Relaxed structures from a DFT study of C on P's site at the In core of the 30° Shockley partial in InP (F-43m)

They can include metastable forms and reference structures, such as a clean host or a free molecule. Learned potentials proposed many of the starting structures, and made any amorphous part.

The defect in the dipole's cell (CIn288P287, charge -1), relaxed in r2SCAN:
576
Lattice="22.3452 -20.4671 0.9988 21.172 20.4671 -0.9253 0 0 16.707" pbc="T T T"
P 13.004 9.802 -0.407
In 27.552 7.214 -0.256
P 27.513 9.773 -0.256
In 29.91 10.635 -0.342
In 15.429 10.659 -0.28
P 15.454 13.221 -0.264
P 17.893 6.393 -0.226
P 25.143 6.372 -0.194
In 20.314 7.23 -0.19
P 20.283 9.785 -0.205
In 22.697 10.63 -0.201
P 22.698 13.186 -0.16
In 25.104 14.035 -0.197
In 17.884 14.052 -0.173
In 25.222 3.816 -0.134
P 17.966 16.605 -0.075
P 25.13 16.591 -0.113
In 20.383 17.477 -0.056
In 15.859 0.445 0.034
In 22.946 0.413 0.025
P 13.522 -0.48 0.14
In 28.005 -2.977 0.234
In 13.549 -3.037 0.294
P 30.531 -7.224 0.392
P 32.978 -3.736 0.367
In 11.177 -6.573 0.485
In 32.951 -6.307 0.484
P 11.227 -4.055 0.495
P 8.737 -7.288 0.621
In 6.345 -3.007 0.74
In 35.419 -2.906 0.856
P 6.391 -0.442 0.874
In 4.055 0.469 0.994
P 42.925 -0.43 1.087
In 40.508 0.421 1.125
P 35.614 -0.372 1.183
P 4.405 3.004 1.246
In 6.856 3.835 1.306
P 6.92 6.391 1.421
In 35.934 3.835 1.464
P 35.969 6.402 1.545
P 9.975 -0.639 1.633
In 9.358 7.212 1.617
P 11.892 2.924 1.718
P 33.519 3.109 1.683
In 31.152 7.27 1.695
P 31.132 9.822 1.729
In 11.795 10.683 1.665
In 14.302 3.833 1.844
P 14.242 6.39 1.763
P 28.763 6.38 1.826
P 16.648 9.8 1.821
In 26.312 10.624 1.84
In 28.835 3.817 1.883
P 21.524 6.378 1.906
In 16.667 7.241 1.851
In 23.938 7.222 1.895
P 23.903 9.779 1.885
In 19.071 10.639 1.882
P 19.087 13.196 1.919
P 26.305 13.182 1.877
In 21.501 14.049 1.935
P 31.256 -0.461 1.985
P 19.182 2.979 1.955
P 26.431 2.967 1.957
In 21.598 3.822 1.97
P 21.563 16.607 2.03
In 23.972 17.47 2.001
P 24.182 -0.441 2.11
In 12.244 0.412 2.143
In 19.348 0.429 2.135
In 26.588 0.412 2.07
In 21.918 -16.627 2.243
P 16.947 -0.426 2.185
P 19.513 -17.488 2.283
P 21.999 -14.066 2.333
In 24.413 -13.214 2.339
In 21.995 -6.395 2.339
P 21.93 -3.838 2.263
In 17.102 -2.981 2.3
In 24.346 -2.993 2.271
In 33.519 0.631 2.305
In 17.192 -13.21 2.388
P 17.199 -10.65 2.424
P 24.443 -10.654 2.371
In 19.606 -9.801 2.374
In 26.863 -9.807 2.416
P 19.583 -7.242 2.357
P 26.856 -7.249 2.385
In 14.752 -6.409 2.448
P 14.709 -3.849 2.409
P 29.233 -3.839 2.359
In 31.659 -2.954 2.393
In 29.28 -6.394 2.46
In 9.963 -3.105 2.478
P 31.727 -10.681 2.562
In 12.375 -9.827 2.567
P 12.357 -7.274 2.61
P 34.162 -7.212 2.602
In 7.533 -6.439 2.718
In 36.596 -6.386 2.826
P 7.559 -3.886 2.778
In 7.821 0.43 2.805
P 36.653 -3.831 2.928
In 39.099 -3.005 3.017
P 2.959 -0.436 3.097
In 0.562 0.435 3.148
P 39.36 -0.459 3.223
In 36.963 0.371 3.281
P 8.133 2.93 3.378
P 37.09 2.953 3.551
In 10.59 3.73 3.745
P 10.583 6.313 3.728
In 34.78 7.244 3.652
In 32.386 3.973 3.796
P 32.346 6.505 3.791
In 12.999 7.222 3.835
P 13.004 9.793 3.775
In 29.928 10.648 3.83
In 27.56 7.23 3.916
P 27.525 9.789 3.918
In 15.429 10.648 3.905
P 15.45 13.208 3.932
P 15.525 2.975 3.971
P 30.036 2.964 3.964
In 17.953 3.825 4.028
In 25.223 3.819 4.038
P 17.884 6.383 3.953
P 25.152 6.377 3.979
In 20.307 7.226 3.988
P 20.283 9.784 3.971
In 22.698 10.636 3.976
P 22.711 13.196 4.014
In 17.876 14.048 4.012
In 25.121 14.052 3.979
In 30.13 0.384 4.115
P 22.817 2.97 4.065
P 17.938 16.603 4.115
P 25.188 16.615 4.062
In 20.356 17.467 4.127
P 27.734 -0.452 4.202
P 20.584 -0.437 4.208
In 15.662 0.429 4.237
In 22.981 0.418 4.19
P 23.121 -17.475 4.331
In 25.54 -16.614 4.339
In 20.722 -2.99 4.347
In 18.307 -16.639 4.384
P 25.625 -14.056 4.433
In 20.789 -13.215 4.427
P 23.207 -7.244 4.436
In 18.378 -6.399 4.449
P 18.319 -3.842 4.38
P 25.565 -3.846 4.38
In 27.989 -2.994 4.422
P 13.222 -0.435 4.369
P 18.384 -14.072 4.468
In 28.049 -13.208 4.501
P 20.81 -10.653 4.462
P 28.09 -10.646 4.517
In 16 -9.81 4.524
In 23.224 -9.803 4.456
P 15.975 -7.254 4.518
In 25.628 -6.402 4.463
P 32.991 -3.725 4.55
In 13.476 -2.988 4.476
P 13.604 -10.673 4.618
In 30.518 -9.791 4.63
P 30.534 -7.22 4.569
In 11.115 -6.366 4.672
In 32.956 -6.304 4.663
P 11.059 -3.771 4.689
P 8.734 -7.262 4.796
In 6.431 -2.999 4.908
In 35.459 -2.957 5.031
P 6.728 -0.438 4.997
In 4.277 0.428 5.135
In 33.604 0.642 5.109
P 42.872 -0.44 5.286
In 40.477 0.427 5.361
P 4.439 2.983 5.411
P 35.862 -0.46 5.459
In 6.877 3.818 5.463
P 6.931 6.38 5.584
In 35.954 3.877 5.669
P 35.977 6.431 5.736
In 9.362 7.212 5.786
In 11.794 10.685 5.842
P 11.84 2.89 5.926
P 33.565 3.093 5.855
P 14.228 6.367 5.947
In 31.146 7.286 5.9
P 31.13 9.832 5.912
In 14.273 3.802 6.034
In 28.821 3.825 6.032
P 28.759 6.387 6
In 16.655 7.229 6.03
P 16.643 9.79 6.005
In 26.311 10.618 6.016
P 19.19 2.978 6.128
P 26.42 2.968 6.133
In 21.605 3.821 6.146
P 21.527 6.376 6.08
In 23.94 7.219 6.068
P 23.902 9.776 6.059
In 19.068 10.633 6.058
P 19.089 13.191 6.095
P 26.298 13.174 6.058
In 21.503 14.049 6.109
P 31.48 -0.38 6.188
P 21.568 16.607 6.196
In 23.977 17.479 6.159
P 16.97 -0.436 6.282
P 24.151 -0.446 6.305
In 19.366 0.427 6.27
In 26.545 0.413 6.279
In 21.911 -16.62 6.426
P 19.503 -17.481 6.47
P 21.996 -14.06 6.511
In 24.409 -13.201 6.519
P 24.445 -10.642 6.548
P 19.581 -7.239 6.543
In 21.994 -6.395 6.522
P 14.71 -3.86 6.535
P 21.926 -3.839 6.45
P 29.263 -3.813 6.533
In 17.102 -2.99 6.455
In 24.342 -2.996 6.455
In 17.205 -13.2 6.572
P 17.202 -10.642 6.611
In 19.609 -9.797 6.556
In 26.868 -9.795 6.597
P 26.867 -7.235 6.563
In 14.758 -6.418 6.605
In 29.294 -6.374 6.639
In 31.691 -2.904 6.583
In 12.102 0.405 6.564
P 31.728 -10.682 6.737
In 12.38 -9.84 6.7
P 12.361 -7.287 6.697
P 34.16 -7.211 6.782
In 7.527 -6.456 6.905
In 9.926 -3.104 6.917
In 36.594 -6.388 7.025
P 7.528 -3.907 6.998
P 36.638 -3.836 7.143
In 39.078 -2.991 7.213
P 2.991 -0.424 7.192
In 7.678 0.448 7.23
In 0.587 0.435 7.283
P 39.311 -0.442 7.457
In 36.912 0.435 7.624
P 8.089 2.968 7.579
P 9.93 -0.629 7.741
P 37.093 2.997 7.759
In 34.768 7.261 7.843
In 10.559 3.751 7.942
P 10.575 6.329 7.908
In 32.377 3.886 7.957
P 32.356 6.445 7.961
In 12.995 7.23 8.013
P 13.004 9.802 7.953
In 29.912 10.632 8.014
P 15.555 2.978 8.143
P 30.003 2.998 8.131
P 17.893 6.393 8.128
In 27.553 7.213 8.099
P 20.283 9.784 8.148
P 27.514 9.772 8.097
In 15.429 10.657 8.088
P 15.454 13.219 8.127
In 30.194 0.45 8.226
P 22.814 2.967 8.247
In 17.969 3.841 8.199
In 25.224 3.815 8.222
P 25.144 6.371 8.159
In 20.314 7.23 8.163
In 22.697 10.629 8.151
P 22.698 13.186 8.191
In 25.103 14.035 8.155
In 17.883 14.053 8.187
P 25.129 16.591 8.239
P 27.793 -0.434 8.349
P 17.958 16.606 8.284
In 20.377 17.475 8.302
P 20.539 -0.431 8.396
In 15.859 0.444 8.388
In 22.949 0.413 8.383
P 23.13 -17.475 8.501
In 25.551 -16.615 8.499
In 20.704 -2.985 8.525
P 13.522 -0.48 8.493
In 18.319 -16.629 8.583
P 25.629 -14.057 8.599
In 20.794 -13.211 8.61
P 20.818 -10.65 8.64
In 23.23 -9.799 8.636
P 23.217 -7.24 8.613
In 18.363 -6.393 8.629
In 25.637 -6.392 8.64
P 18.295 -3.834 8.56
P 25.582 -3.836 8.555
In 13.549 -3.037 8.647
In 28.007 -2.978 8.595
P 18.39 -14.065 8.653
In 28.057 -13.219 8.668
P 28.092 -10.654 8.692
In 15.985 -9.804 8.705
P 15.955 -7.243 8.7
P 30.532 -7.222 8.748
P 32.979 -3.73 8.737
P 13.577 -10.643 8.8
In 30.518 -9.793 8.806
In 11.178 -6.574 8.836
In 32.952 -6.303 8.844
P 11.227 -4.056 8.847
P 8.738 -7.29 8.974
In 6.345 -3.007 9.092
In 35.426 -2.91 9.235
P 6.391 -0.442 9.226
In 4.055 0.47 9.346
P 42.933 -0.433 9.461
In 40.521 0.421 9.546
P 4.405 3.005 9.598
P 35.664 -0.399 9.68
In 6.856 3.838 9.658
P 6.922 6.395 9.775
In 35.935 3.845 9.895
P 35.97 6.41 9.914
P 9.975 -0.639 9.984
P 33.523 3.105 10.046
In 9.36 7.218 9.971
In 11.796 10.699 10.022
P 11.892 2.924 10.072
P 14.243 6.389 10.118
In 31.155 7.267 10.062
P 31.133 9.819 10.085
In 14.302 3.832 10.198
In 28.836 3.819 10.247
P 28.764 6.382 10.182
In 16.668 7.239 10.207
In 23.938 7.222 10.248
P 16.651 9.796 10.182
P 23.903 9.779 10.237
In 19.073 10.639 10.236
In 26.312 10.624 10.193
P 26.305 13.181 10.229
P 31.277 -0.448 10.348
P 19.183 2.978 10.308
P 26.432 2.967 10.314
In 21.599 3.822 10.324
P 21.524 6.378 10.258
P 19.09 13.194 10.275
In 21.503 14.047 10.289
In 26.599 0.412 10.44
P 21.566 16.604 10.381
In 23.974 17.469 10.354
P 16.946 -0.426 10.539
P 24.189 -0.439 10.469
In 12.243 0.412 10.496
In 19.348 0.428 10.488
In 21.922 -16.625 10.605
P 21.931 -3.836 10.617
In 24.347 -2.991 10.626
P 19.518 -17.485 10.657
P 22.002 -14.064 10.689
In 24.416 -13.211 10.695
P 24.446 -10.651 10.726
In 19.607 -9.799 10.73
P 19.584 -7.24 10.712
P 26.862 -7.244 10.74
In 21.996 -6.393 10.694
P 29.245 -3.83 10.714
In 17.102 -2.981 10.653
In 33.536 0.638 10.712
In 17.195 -13.207 10.754
P 17.201 -10.647 10.78
In 26.867 -9.802 10.772
In 14.752 -6.409 10.801
In 29.286 -6.384 10.819
P 14.708 -3.85 10.762
In 9.962 -3.105 10.83
In 31.676 -2.942 10.784
P 31.731 -10.674 10.916
In 12.376 -9.828 10.918
P 12.357 -7.274 10.961
P 34.166 -7.195 10.961
In 7.533 -6.44 11.07
P 7.559 -3.886 11.13
In 36.59 -6.334 11.208
In 7.822 0.431 11.157
P 36.628 -3.78 11.346
In 39.084 -2.996 11.375
P 2.972 -0.437 11.453
In 0.578 0.434 11.512
P 39.308 -0.449 11.611
P 8.134 2.932 11.73
In 36.867 0.285 11.939
P 37.086 2.917 11.954
In 34.774 7.257 12.012
In 10.591 3.732 12.098
P 10.585 6.316 12.081
P 13.005 9.798 12.127
In 32.401 3.946 12.177
P 32.35 6.486 12.152
In 13 7.226 12.188
In 29.928 10.65 12.184
P 15.525 2.974 12.324
P 30.04 2.966 12.323
P 17.886 6.38 12.307
P 25.152 6.378 12.333
In 20.308 7.225 12.342
In 27.559 7.232 12.272
P 20.286 9.783 12.325
P 27.524 9.79 12.272
In 22.7 10.635 12.329
In 15.428 10.658 12.259
P 15.453 13.217 12.288
In 25.123 14.051 12.332
P 22.817 2.971 12.419
In 17.953 3.822 12.382
In 25.223 3.82 12.393
P 22.713 13.194 12.367
In 17.879 14.053 12.365
P 25.19 16.614 12.414
In 22.982 0.418 12.544
In 30.181 0.39 12.496
P 17.942 16.603 12.465
In 20.358 17.462 12.479
P 20.584 -0.436 12.562
P 27.77 -0.443 12.564
In 15.66 0.428 12.59
P 23.129 -17.474 12.689
In 25.546 -16.61 12.694
P 18.319 -3.841 12.734
P 25.57 -3.842 12.733
In 20.722 -2.989 12.701
P 13.22 -0.435 12.722
In 18.291 -16.655 12.76
P 18.383 -14.081 12.829
P 25.63 -14.052 12.788
In 20.786 -13.218 12.783
P 20.811 -10.654 12.816
In 23.225 -9.802 12.81
P 23.21 -7.243 12.79
In 18.378 -6.397 12.803
In 25.631 -6.398 12.816
In 13.475 -2.987 12.829
In 27.994 -2.988 12.775
In 28.054 -13.199 12.854
P 28.1 -10.636 12.871
In 16 -9.807 12.879
P 15.975 -7.252 12.872
P 30.558 -7.196 12.922
P 33.065 -3.655 12.905
P 13.601 -10.663 12.973
In 30.528 -9.77 12.983
In 11.114 -6.365 13.024
In 32.979 -6.236 13.014
P 11.058 -3.77 13.042
P 8.733 -7.261 13.149
In 6.432 -2.999 13.261
In 35.526 -2.608 13.437
P 6.736 -0.438 13.351
In 4.288 0.429 13.49
In 33.826 0.532 13.506
P 42.885 -0.447 13.642
In 40.485 0.402 13.718
C 35.805 -0.431 13.767
P 4.444 2.984 13.765
In 6.881 3.821 13.816
P 6.934 6.384 13.937
In 35.953 3.906 14.039
P 35.974 6.454 14.094
In 9.364 7.218 14.138
P 33.591 3.031 14.208
In 11.797 10.7 14.191
P 11.84 2.89 14.279
P 14.229 6.366 14.299
In 31.147 7.284 14.252
P 31.129 9.832 14.265
In 14.272 3.802 14.387
In 28.821 3.826 14.388
P 21.526 6.377 14.434
P 28.758 6.388 14.354
In 16.656 7.227 14.381
In 23.94 7.22 14.421
P 16.646 9.787 14.352
P 23.902 9.777 14.414
In 19.07 10.632 14.41
In 26.311 10.618 14.37
P 19.093 13.189 14.447
P 26.298 13.174 14.412
P 31.563 -0.36 14.548
P 19.19 2.978 14.482
P 26.42 2.968 14.487
In 21.604 3.822 14.499
In 21.506 14.047 14.462
P 21.573 16.604 14.548
In 23.98 17.478 14.512
P 16.969 -0.435 14.635
In 19.365 0.427 14.623
In 26.551 0.412 14.626
P 24.155 -0.444 14.657
P 19.513 -17.499 14.827
In 21.91 -16.622 14.782
P 21.927 -3.838 14.804
In 17.102 -2.989 14.809
In 24.342 -2.995 14.807
P 21.997 -14.062 14.865
In 17.205 -13.196 14.928
In 24.409 -13.2 14.872
P 24.447 -10.642 14.901
In 19.61 -9.796 14.91
In 26.869 -9.793 14.949
P 19.582 -7.238 14.897
P 26.871 -7.233 14.915
In 21.994 -6.394 14.875
P 14.71 -3.859 14.888
P 29.269 -3.809 14.884
In 31.695 -2.89 14.908
In 12.102 0.405 14.918
P 17.203 -10.639 14.965
In 14.758 -6.416 14.959
In 29.299 -6.369 14.986
P 31.733 -10.675 15.088
In 12.376 -9.833 15.054
P 12.36 -7.281 15.051
P 34.163 -7.195 15.126
In 7.527 -6.455 15.259
In 9.926 -3.104 15.271
In 36.584 -6.335 15.353
P 7.528 -3.906 15.352
P 36.643 -3.78 15.469
P 3.002 -0.426 15.544
In 39.09 -2.977 15.564
In 36.738 0.306 15.623
In 0.6 0.433 15.631
In 7.679 0.448 15.585
P 39.235 -0.428 15.775
P 8.09 2.968 15.933
P 9.931 -0.629 16.097
P 37.077 2.898 16.072
In 34.759 7.274 16.195
In 10.559 3.751 16.294
In 32.389 3.869 16.279
P 10.575 6.33 16.26
P 32.356 6.434 16.309
In 12.996 7.23 16.363
In 30.208 0.442 16.55
P 15.554 2.979 16.497
P 30.008 2.993 16.48
P 22.812 2.967 16.6
In 17.968 3.841 16.553
P 20.537 -0.431 16.748
P 27.8 -0.433 16.696
P 23.136 -17.477 16.853
In 18.281 -16.662 16.917
In 25.554 -16.615 16.852
P 18.295 -3.833 16.913
P 25.581 -3.837 16.907
In 20.704 -2.984 16.878
P 18.381 -14.088 17.001
P 25.63 -14.057 16.952
In 20.784 -13.221 16.961
In 28.058 -13.219 17.021
P 20.814 -10.657 16.992
P 28.092 -10.655 17.044
In 23.227 -9.803 16.989
P 23.216 -7.243 16.965
In 18.363 -6.392 16.982
In 25.636 -6.394 16.99
In 15.984 -9.801 17.057
P 15.955 -7.241 17.054
P 13.573 -10.632 17.154
In 30.518 -9.794 17.157
